Calculated properties

Crystal, Space group, Method, Result
GaAlAsSb, Pmc2₁, DFT (LDA), lowest optical phonon at the zone centre (negative if imaginary) 48.35 cm⁻¹
ordered Hf₀.₂₅Zr₀.₇₅O₂, Pm, hybrid DFT (HSE06), calculated band gap 4.55 eV